First-principles data

## intermetallic LaPdCd<sub>2</sub> (space group Cmcm, No. 63)
r2SCAN meta-GGA results
volume: 23.2 Å³ per atom